Computed values

Compound	Functional	Remark	Vacancy-mediated migration barrier of substitutional Ti on W sites along [1-10], as an Ti–vacancy pair [eV]	Vacancy-mediated migration barrier of substitutional Ti on W sites along [11-1], as an Ti–vacancy pair [eV]
Ti diffusion along the Σ3(112)[1-10] symmetric tilt GB in bcc W	DFT-PBEsol	the same calculation in r2SCAN missed its lab check	1.67	1.58